Simulation summary

Task: estimate the HSE06//r2SCAN+rVV10 result for hydroxylated m-ZrO$_2$(-111) (4.5 bridging OH/nm²) after adsorption of 3.0 HCl/nm² (A = 1.33 nm² per surface cell) (remark: a rebuilt layer, which a real surface needn't reach).
Answer: shift of the vacuum level from the unmodified surface (against the potential deep in the slab) 1.06 eV

Q: What does r2SCAN give for a complex of a boron dopant on a silicon site and a nitrogen vacancy in beta-trisilicon tetranitride (N site with 3 Si ligands, mean bond length 1.73 Å, net spin moment 0 μB when the charge is +2 and 1 μB when it is +1) (remark: one charge is never the lowest (negative U); such energies were too low in their lab check)?
A: The vertical emission energy if radiative (electron capture at charge +2) is 1.95 eV and the vertical photoionization energy (hole release from charge +2) is 3.04 eV.

Q: What does HSE06 give for a complex of a scandium dopant on a hafnium site and the copper interstitial in monoclinic hafnium(IV) oxide in P2$_1$/c (charge +1, spin 1/2, about C1 symmetry, nucleus: Cu with 4 O at 1.90 to 1.93 Å, 1 Sc at 2.51 Å and 1 Hf at 2.59 Å, part of the defect and with the most spin) (remark: transition-metal guests' couplings missed their lab check; much of the isotropic part may be the PAW potential's error; the orbital term is left out, and may be large)?
A: The principal ⁶³Cu hyperfine value (smallest in size) is -105 MHz, the principal ⁶³Cu hyperfine value (middle in size) is -110 MHz, the principal ⁶³Cu hyperfine value (largest in size) is -889 MHz and the core-polarization part of the isotropic ⁶³Cu hyperfine coupling is -195 MHz.

Task: estimate the HSE06 result for a complex of a nitrogen dopant on an oxygen site and a zinc dopant on an aluminum site in corundum (aluminum(III) oxide) (charge -1, spin 1/2, about C1 symmetry, nucleus: O with 3 Al at 1.81 to 1.91 Å and 1 Zn at 2.19 Å, 2.67 Å from the atom with the most spin).
Answer: isotropic ¹⁷O hyperfine coupling a -10.4 MHz, axial ¹⁷O hyperfine coupling b (A∥ = a + 2b) -3.99 MHz, quadrupole coupling eQVzz/h of ¹⁷O 2.54 MHz, field-gradient asymmetry η 0.61, net spin on the atom (in its Voronoi cell) 0.021 electrons and net s spin on the atom (in its PAW sphere) 0.001 electrons

Task: estimate the HSE06 result for a complex of an aluminum dopant on an indium site and a molybdenum dopant on an indium site in bixbyite diindium trioxide in Ia-3 (charge +1, spin 1, on the In site with 6 O at a mean 2.18 Å and the In site with 6 O at a mean 2.19 Å, about C1 symmetry, nucleus: In with 6 O at 2.11 to 2.28 Å, 3.37 Å from the atom with the most spin) (remark: the isotropic part lacks core polarization).
Answer: isotropic ¹¹⁵In hyperfine coupling a 69.7 MHz and axial ¹¹⁵In hyperfine coupling b (A∥ = a + 2b) 1.14 MHz

Q: What does PBEsol on HSE06 geometries give for a complex of silicon on the carbon site and a titanium dopant on a silicon site in 4H-carborundum in P6$_3$mc (4H polytype, charge +1, spin 1/2, on the quasi-cubic site of C and the quasi-cubic site of Si, about C3v symmetry, nucleus: Ti with 4 C at 1.97 to 2.16 Å and 4 Si at 2.49 to 2.57 Å, part of the defect, 2.49 Å from the atom with the most spin) (remark: not checked against measurements)?
A: The quadrupole coupling eQVzz/h of ⁴⁷Ti is 25.5 MHz.

Task: estimate the HSE06 result for an N vacancy with added O near the interface of HfO2 on GaN(0001) (1.5 Å into the GaN from interface 1, the Ga face, (0001), of GaN against HfO2) (remark: one site in one model; the defect moves or rebonds away from this site; includes a wider rearrangement of the stack; not checked against measurements).
Answer: passivation reaction energy (negative if exothermic) exchanging atoms with O2 molecules (Fermi level at mid-gap of GaN) -3.06 eV and passivation reaction energy (negative if exothermic) from H2O, releasing H2 (Fermi level at mid-gap of GaN) -0.45 eV

Task: estimate the HSE06 result for a Si vacancy near the SiO$_2$/4H-SiC(1-100) interface (4-fold C-coordinated site in 4H-SiC, 3.8 Å away from interface 2) (remark: one site in one model).
Answer: net spin moment (charge state -1) 3 μB, shortest distance across the vacancy, C-C (charge state -1) 3.34 Å and largest Hirshfeld spin of one atom, on C (charge state -1) 0.51 μB